Computed values

HfO2 (Pca21), Si on Hf's site next to Ti on Hf's site, charge +1, spin 1/2, about C1 symmetry, nucleus: Hf with 7 O at 2.00 to 2.47 Å, 2.47 Å from the atom with the most spin / DD-PBE0 on HSE06 geometries (remark: a lower, rearranged state exists; the electron may be partly the host's own) / Voronoi spin population of the atom: -0.004 electrons
hafnium zirconium oxide (HfZrO4) (Pc), (Ga_Hf–F_O) defect complex, polar orthorhombic phase, Hf and Zr in alternate (001) planes, charge -1, spin 1/2, on the O site with 2 Hf and 1 Zr at a mean 2.11 Å, about C1 symmetry, nucleus: Hf with 7 O at 2.04 to 2.26 Å, 3.5 Å from the atom with the most spin / r2SCAN on HSE06 geometries (remark: this charge is never the stable one) / Voronoi spin population of the atom: 0.006 electrons
4H-SiC (P63mc), Cd on Si's site, 4H polytype, charge 0, spin 1, on the hexagonal site of Si, about Cs symmetry, nucleus: Cd with 4 C at 2.11 to 2.20 Å, part of the defect, 2.18 Å from the atom with the most spin / DD-PBE0 on HSE06 geometries / Voronoi spin population of the atom: 0.155 electrons
ZB GaAs, (Ga_As–Ga_As) defect complex, charge +1, spin 1/2, about Cs symmetry, nucleus: Ga with 3 As at 2.45 to 2.54 Å and 1 Ga at 2.56 Å, 5.14 Å from the atom with the most spin / HSE (remark: the ground state is unsure) / Voronoi spin population of the atom: -0.010 electrons / local s-channel spin population (PAW-sphere projection): -0.002 electrons / PAW-sphere p spin population of the atom: -0.006 electrons
wurtzite AlN, point defect Au_Al, charge 0, spin 1, about C1 symmetry, nucleus: Au with 4 N at 2.11 to 2.18 Å, part of the defect and with the most spin / PBEsol on HSE06 geometries / Voronoi spin population of the atom: 0.600 electrons
hexagonal La2O3 (P-3m1), Ge on La's site next to N on O's site, charge +1, spin 1/2, on the O site with 4 La at a mean 2.39 Å, about C1 symmetry, nucleus: La with 6 O at 2.33 to 2.64 Å and 1 N at 3.26 Å, 3.26 Å from the atom with the most spin / r2SCAN on HSE06 geometries (remark: this charge is never the stable one) / Voronoi spin population of the atom: -0.001 electrons
diamond cubic Si, (Li_i–V_Si) defect complex, charge +1, spin 1, about C3v symmetry, nucleus: Si with 4 Si at 2.35 to 2.36 Å, 3.69 Å from the atom with the most spin, mean of 6 alike / PBEsol on HSE06 geometries / Voronoi spin population of the atom: 0.030 electrons
rutile TiO2 (P42/mnm), vanadium (V, which isn't a vacancy) on Ti's site, charge 0, spin 1/2, about C2v symmetry, nucleus: Ti with 6 O at 1.94 to 1.98 Å, 3.58 Å from the atom with the most spin, mean of 4 alike / PBEsol on HSE06 geometries (remark: its structure isn't quite that of the measured centre) / Voronoi spin population of the atom: 0.015 electrons
monoclinic ZrO2, point defect Ni_Zr, charge +2, spin 1, about C1 symmetry, nucleus: Ni with 6 O at 1.84 to 2.00 Å, part of the defect, 1.92 Å from the atom with the most spin / r2SCAN on HSE06 geometries (remark: a lower, rearranged state exists) / Voronoi spin population of the atom: -0.005 electrons
zinc blende SiGe, (V_Si–Ga_Si) defect complex, an ordered alloy, charge 0, spin 1/2, about C1 symmetry, nucleus: Si with 4 Ge at 2.38 to 2.40 Å, 2.4 Å from the atom with the most spin / DD-PBE0 on HSE06 geometries / Voronoi spin population of the atom: 0.039 electrons